* 4H-silicon carbide, interstitial C neighboring Ti on the Si site (Cᵢ–Ti_Si), 4H polytype, charge +1, spin 1/2, on the quasi-cubic site of Si, about Cs symmetry, nucleus: Si with 4 C at 1.78 to 1.86 Å, 2.79 Å from the atom with the most spin: PBEsol on HSE06 geometries (remark: this charge is never the stable one; the isotropic part lacks core polarization) ²⁹Si isotropic hyperfine coupling constant -51.4 MHz, axial component b of the ²⁹Si hyperfine tensor (A∥ = a + 2b) -10.9 MHz